Computed values

crystal & space group & system & method & remark & result \\
\hline
fluorine atom adsorbed on the (111) surface of molybdenum & - & F coverage 1.9 atoms/nm², lowest-energy site & BEEF-vdW on rescaled rev-vdW-DF2 geometries & the same calculation in rev-vdW-DF2 missed its lab check on pure metals & energy of HF(g) → adsorbed F + ½ H₂(g), negative if exothermic -1.53 eV \\
gaseous Rh(Me-amd)2 & - & name: bis(N,N'-dimethylacetamidinato)rhodium & binary-encounter-Bethe (BEB) theory on Hartree-Fock orbitals with an ωB97M-V threshold & not checked against measurements & electron-impact ionisation rate coefficient for Maxwellian electrons at kT = 2 eV 1.4e-15 m³/s; electron-impact ionisation rate coefficient for Maxwellian electrons at kT = 3 eV 8.6e-15 m³/s \\
Ir(111), with a quarter layer of O in fcc hollows (2×2) & - & band of the C-H stretch of CH bonded to two C and Ru (the lower in wavenumber of 2 such; one mode per cell) at the reacting site after the step RuCp2 → C10H9Ru* + H* (RuCp2 dissociates at a C-H bond of a ring), 1.0 nm² cell & GGA-PBEsol & not checked against measurements; the product may have lower forms & per-cell infrared absorption intensity for light polarized normal to the surface 0.0 km/mol \\
P21/c HfO₂ co-doped with 3.12% Al on the cation sublattice and 1.56% H on the anion sublattice & - & zero pressure, one Hf₃₁AlO₆₃H SQS & GGA-PBEsol & not checked against measurements & mean high-frequency relative permittivity 4.91 \\
B–O bond scission by HF(aq) in the B(OH)₂-OSi(OH)₃ cluster model of borosilicate glass & - & 1 M etchant, 2 more waters treated explicitly, associative channel & LC-ωPBE-D3(BJ)/SMD//B3LYP-D4 & this method missed its lab check & reactant-complex free energy at 25 °C, referenced to the free reactants 22.3 kJ mol⁻¹; relative Gibbs energy of TS1 (B-F bond forming and H transfer, 25 °C, separated reactants taken as zero) 62.8 kJ mol⁻¹; free energy of intermediate 1 (adduct) at 25 °C with respect to the separated reactants 28.5 kJ mol⁻¹; Gibbs free energy of the second intermediate (adduct) relative to the separated reactants at 25 °C 35.9 kJ mol⁻¹; G(TS3, B-O breaking) − ΣG(isolated reactants) at 25 °C 52.1 kJ mol⁻¹; Gibbs free energy of the product complex relative to the separated reactants at 25 °C 18.9 kJ mol⁻¹ \\
wurtzite ZnO(101̄0) fluorinated to 11.9 F/nm² & - & C atom (bonded to H, O and 2 C) of intact adsorbed iPrOH, coverage 0.75 × 10¹⁴ cm⁻² & PBEsol ΔSCF on r2SCAN+rVV10 geometries & its lab check passed, but had no case like this; the surface is metastable, as it has a lower form; a bond of the surface opens & BE(C 1s) relative to E_vac of the surface prior to adsorption (single-line experimental calibration) 293.12 eV \\
corundum (Al₂O₃) & - & Ga_Al–N_O, charge +2, spin 1/2, about C1 symmetry, nucleus: O with 1 N at 1.44 Å and 3 Al at 1.87 to 2.15 Å, 1.44 Å from the atom with the most spin & PBEsol on HSE06 geometries & - & ¹⁷O isotropic hyperfine coupling constant -2.58 MHz; ¹⁷O anisotropic HFCC A_aniso (A∥ = A_iso + 2A_aniso) -13.9 MHz; C_Q(¹⁷O) -12.4 MHz; Voronoi atomic spin population ρ 0.070 electrons \\
trigonal SnS₂ & P3̄m1, no. 164 & 1T polytype, shearing of (0001) planes in the [11̄00] direction, other stresses allowed to relax & r2SCAN+rVV10 & the indices depend on the axes' setting, which may be turned 180° about c from the usual one & gap between the layers (at 8% shear strain) 3.090 Å; gap between the layers (at 8.6% shear strain) 3.099 Å; gap between the layers (at 9.2% shear strain) 3.108 Å; gap between the layers (at 10.5% shear strain) 3.117 Å; gap between the layers (at 14% shear strain) 3.151 Å \\
a-GaZnO (Ga:Zn = 1:2) & - & O atom (of those within 4 Å) whose 1s level changes most at an O vacancy (charge +2) & LAK with a full core hole on r2SCAN geometries & such values missed their lab check; a learned potential made the glass; most sites include a lasting rearrangement of the glass & 31-site average of the O K-edge NEXAFS centroid shift with respect to the same atom in the defect-free cell -0.08 eV; shift in the centre of gravity of the O K-edge absorption with respect to the same atom in the absence of the defect, minimum across 31 sites -0.76 eV; defect-induced shift of the O K-edge XAS centroid for the same atom (highest of 31 sites) 0.50 eV; standard deviation (1σ) of the O K-edge absorption centroid shift over 31 sites 0.25 eV; O K-edge absorption centroid shift relative to the same atom without the defect, averaged over the 5 sites coordinated by 2 Ga and 1 Zn -0.09 eV; O K-edge absorption centroid shift relative to the same atom without the defect, averaged over the 4 sites coordinated by 2 Ga and 2 Zn -0.09 eV \\
polar orthorhombic (Pca21) HfO2 with Y on 6.25% of the cation sites and V on 6.25% of the cation sites & - & stress-free, one quasi-random Hf28Y2V2O64 cell, uniform polarization reversal with the polar and spacer layers swapping roles & r2SCAN+rVV10 & not checked against measurements & energy difference between the reversed and initial states at fixed dopant positions 0.3 meV per formula unit; half of the polarisation reversal 2P_s along the c-axis 46.2 μC cm⁻² \\
non-crystalline In–Ga–Zn oxide with [In]:[Ga]:[Zn] = 2:1:3 & - & O atom (bonded to 1 In, 2 Ga and 1 Zn; 2.94 Å from the defect) at interstitial H (charge +1; as a hydroxyl; nearest metals In at 2.6 Å, Ga at 2.6 Å, In at 2.7 Å, In at 3.1 Å and In at 3.2 Å) & r²SCAN & such values missed their lab check; a learned potential made the glass; includes a lasting rearrangement of the glass & oxygen-17 quadrupolar coupling C_Q 3.31 MHz; electric field gradient asymmetry parameter 0.62 \\
3C-GaP & - & O_P–Te_P, charge +1, spin 1/2, about C1 symmetry, nucleus: Ga with 1 O at 1.95 Å, 2 P at 2.34 to 2.37 Å and 1 Te at 2.67 Å, 3.76 Å from the atom with the most spin & HSE & this charge is never the stable one; the isotropic part lacks core polarization & ⁶⁹Ga isotropic hyperfine coupling 103 MHz; Ga-69 dipolar hyperfine constant A_dip (A∥ = A_iso + 2A_dip) 4.74 MHz \\
monoclinic ZrO₂ & - & N_O–Si_Zr, ground-state structure at each charge state q & HSE & not checked against measurements & formation energy change ΔE_form at the VBM for defect charge -1 and a -1.5% hydrostatic change in cell volume 67 meV; formation energy change ΔE_form at the VBM for defect charge -1 and a +1.5% hydrostatic change in cell volume -34 meV; formation enthalpy change of the defect in charge state -1 with -2% equibiaxial strain in the (001) plane, Fermi energy at the valence-band edge -187 meV; formation enthalpy change of the defect in charge state -1 with +2% equibiaxial strain in the (001) plane, Fermi energy at the valence-band edge 68 meV; ΔE_f (q = -1, E_F = E_VBM) at -1% strain under uniaxial stress along [100] 18 meV; ΔE_f (q = -1, E_F = E_VBM) at +1% strain under uniaxial stress along [100] -8 meV \\
Si(100)(2×1) with 0.5 ML NH₂ and 0.5 ML H paired on each dimer, with NH₂ confined to one side of the row & - & B atom (bonded to 3 F, and to N of the surface) of intact adsorbed BF3, coverage 0.85 × 10¹⁴ cm⁻² & r2SCAN ΔSCF on r2SCAN+rVV10 geometries & its lab check passed, but had no case like this & BE(B 1s) relative to E_vac of the surface prior to adsorption (single-line experimental calibration) 198.10 eV \\
Ge(100)-(2×1) saturated with coadsorbed SH and H (one of each per dimer, SH in a same-side arrangement along the row) & - & etch step (*Ge)2(*GeH)Ge(SH) + HBr(g) → (*Ge)2(*GeH)GeBr + H2S(g) (HBr replacing SH), Ge with initial-state bonds to S at 2.27 Å and to Ge at 2.45, 2.46 and 2.51 Å, 2.27 Å bond cleaving, in a 1.28 nm² cell & r2SCAN+rVV10 & its k-points omit Γ, so the gap may be too wide & theoretical gap between the highest occupied and lowest unoccupied levels of the thin slab before reaction, including surface states 1.37 eV; theoretical E_g of the thin slab at the TS, surface states included 1.13 eV; theoretical band gap E_g of the thin slab after reaction (surface states included, any gas-phase product removed) 1.39 eV \\
gas-phase ion-pair formation e⁻ + WHEt5 → WEt5⁺ + H⁻ + e⁻ & - & - & PBE0-D3(BJ)//ωB97X-D3(BJ) & not checked against measurements & 0 K thermochemical threshold energy 7.37 eV \\
O interstitial near the amorphous Al₂O₃/amorphous In₃GaZn₂O₈ interface & - & located 2.4 Å from interface 1 within a-In₃GaZn₂O₈, at q = +2 bonded to 2 Ga + 1 O, at q = -2 bonded to 2 Ga + 1 Zn & HSE & one site in one model; the defect moves or rebonds away from this site; not converged with the cell's size; its depth differs with its charge; this method missed its lab check & effective correlation energy U_eff at charge state -1 -1.32 eV \\
BP:Mg (F-43m, [Mg] = 1.3×10²¹ cm⁻³, 3.12% of the B sublattice) & - & periodic dopants in the neutral charge state, lattice vectors of the r2SCAN-relaxed undoped host, spin-orbit effects omitted & HSE06 on r2SCAN geometries & not checked against measurements; its carriers are neither clearly free nor bound & band velocity relative to the undoped band's, corrected for the dopant array's band folding, valence band, at the level one hole per dopant would reach 0.83; unfolded valence-band spectral weight retained at the filling level for one hole per dopant atom 52 %; percentage of valence-band character on Mg at the hole Fermi level for one hole per dopant 3.4 %; valence-band character on the replaced host atom in the undoped crystal at the one-hole-per-dopant Fermi level 1.4 % \\
otherwise H-covered Si0.25Ge0.75(001)-2×1 & - & band of the antisymmetric Si-B stretch of BH2 bonded to two Si (mixed with the motion of the slab's own bonds; one mode per cell) at the reacting site after the step B2H6(g) → BH3* + BH3(g) (at the two atoms of one dimer (bare Si and bare Si)), 2.5 nm² cell & r2SCAN+rVV10 & not checked against measurements; the product may have lower forms & per-cell infrared absorption intensity for light polarized normal to the surface 0.0 km/mol \\
cubic TiC & Fm3̄m, no. 225 & Fᵢ defect, minimum-energy configuration, F_C plus kicked-out C, F coordination 6 Ti + 1 C, off-lattice host C, F₂(g) as the F reservoir & r²SCAN & not checked against measurements & heat of solution without zero-point correction -0.91 eV; E_sol (with ZPE) -0.88 eV \\
non-crystalline In–Ga–Zn oxide with [In]:[Ga]:[Zn] = 3:2:1 & - & O atom (bonded to 3 In and 1 Zn at 2.06 to 2.27 Å), quenched sample no. 5, free of defects & r²SCAN & such values missed their lab check; a learned potential made the glass & oxygen-17 quadrupolar coupling C_Q 3.09 MHz; electric field gradient asymmetry parameter 0.41 \\
bare (110)-oriented tantalum surface & - & surface Ta atom (bonded to 10 Ta, and to Cl of the adsorbate; 0.1 Å above the adsorbate-free surface's top heavy atom; one of 6 alike) beside reacted Cl2 (split into 2 × Cl (on Ta)), coverage 0.81 × 10¹⁴ cm⁻² & r2SCAN+rVV10 & other products may be lower & shortest Ta–Ta bond length 2.79 Å; length of the longest tantalum–tantalum bond 3.47 Å; length of the Ta-Cl bond to the adsorbed species 2.55 Å \\
hydroxylated monoclinic HfO2(-111), with 2.3 terminal OH and 2.3 bridging OH per nm² & - & surface Hf atom (bonded to 6 O, and to N of the adsorbate; 1.8 Å below the adsorbate-free surface's top heavy atom; one of 2 alike) beside the adsorbed product of the step O-Hf(NMe2)3* + O → O-Hf(NMe2)2(NMeCH2)* + OH (earlier: Hf(NMe2)4 binds at O-H and loses NMe2 as HNMe2), coverage 0.76 per nm² & r2SCAN on r2SCAN+rVV10 geometries & the product may have lower forms & net Bader charge of the hafnium atom in the ground state 2.64 e; Bader atomic charge q(Hf) in the core-hole final state, hole charge counted 2.73 e; ground-state spin moment on the hafnium atom 0.02 μ_B; local spin moment m_s(Hf) with the core hole present 0.14 μ_B; full span of initial-state Hf 4f7/2 XPS shifts within the set of like atoms (highest − lowest) 0.09 eV \\
ordered Hf₀.₅Zr₀.₅O₂ & Pc, no. 7 & Y_Zr–Va_O, on the O sublattice with 1 Hf and 2 Zr neighbours, average bond length 2.11 Å, total magnetization 0 μB for q = -1 and 1 μB for q = -2, in a metastable structure at q = -1 & r²SCAN & one charge is never the lowest (negative U); the pair isn't bound at some charges; the host also self-traps holes; such values missed their lab check & emission FWHM at 0 K for hole capture in charge state -2 0.48 eV \\